DFT results

compound, system, method, remark, result
aqueous cleavage of the Si-H bond of Si(OSiH3)(SiH3)2-H (a cluster model of silicon's native oxide) by acid hydrolysis with H3O⁺, "3 further explicit waters, etchant at 1 mol/L, direct path with no adduct", ωB97M-V/C-PCM//B3LYP-D4, "this method missed its lab check; a structure keeps a stray imaginary mode; probably too high, as the hydronium must stay beside the bond", "Gibbs energy barrier at 25 °C (largest rise from the reactants or any minimum reached first) 133.4 kJ/mol; log10 of the Eyring rate per bond in s⁻¹ (25 °C, 1 mol/L of etchant) -10.6"
[Ni(NH₂OH)(H₂O)₅]²⁺(aq) ⇌ [Ni(NH₂OH)(OH)(H₂O)₄]⁺(aq) + H⁺(aq), "ligand, in any protonation state: hydroxylamine", ωB97M-V/C-PCM//B3LYP-D4 with no outer waters and a literature proton hydration energy, the same calculation in ωB97M-V/SMD missed its lab check, pKa at 25 °C 3.4
gas-phase formation of TiBrF₃ and BBr₂F from TiF₄ and BBr₃ via ligand exchange, -, PW6B95-D3(BJ)//ωB97X-D3(BJ), not checked against measurements, reaction enthalpy at 298 K -43.6 kJ/mol
polar orthorhombic (Pca21) HfO₂ with Se on 1.56% of the anion sites, "stress-free, Hf32O63Se cell, single domain, axis 1 the long one and 3 along the polarization as counted from fluorite", HSE06, not checked against measurements, elastic constant C44 93 GPa; elastic constant C55 88 GPa; elastic constant C66 129 GPa